Simulation summary

Crystal; Space group; Method; Calculated bandgap [eV]
AgSnBr3 (silver tin bromide); P1; RS-DDH+SOC; 3.47
Ti2CO; P4/mmm; HSE06; 0.00